First-principles data

hybrid DFT (HSE06) gives NiAs-type CuSn (remark: doubtful: it includes the strain energy of another functional's geometry) a formation energy from the elements of -0.01 eV atom⁻¹.

SevenNet-0 (machine-learned potential) predicts that Ir2PdCd3 [Cmmm] has a formation energy from the elements of 0.01 eV atom⁻¹.

PET-MAD-S 1.6 (machine-learned potential) predicts that Al3AsSb2 [P3m1] has a formation energy from the elements of -0.34 eV atom⁻¹.

MACE-MPA-0 (machine-learned potential) predicts that Au2MgZn [P4/mmm] has a formation energy from the elements of -0.42 eV atom⁻¹.

DFT-LDA gives Al5RhIr4 [P4/m] (remark: doubtful: it includes the strain energy of another functional's geometry) a formation energy from the elements of -1.01 eV atom⁻¹.

BEEF-vdW predicts that TaVC2 [P4mm] has a formation energy from the elements of -0.51 eV atom⁻¹.

DFT (r2SCAN) predicts that RhAsTe [Pmn21] has a formation energy from the elements of -0.54 eV atom⁻¹.

RPA@r²SCAN gives MoV2N3 [R32] a formation energy from the elements of -0.92 eV atom⁻¹.

DFT (r2SCAN) gives IrV3GeSi3 [R3] a formation energy from the elements of -0.44 eV atom⁻¹.

WC gives Cs2SeF2Cl4 [I4/mmm] a formation energy from the elements of -1.58 eV atom⁻¹.

WC predicts that Mn3V2Si [R-3m] (remark: doubtful: it includes the strain energy of another functional's geometry) has a formation energy from the elements of -0.25 eV atom⁻¹.

r²SCAN-L predicts that Ni3Sb [P63/mmc] has a formation energy from the elements of -0.09 eV atom⁻¹. In experiments on Ni3Sb (δ, Pmmn), the formation enthalpy is -75.3 kJ/mol, or -0.195 eV/atom.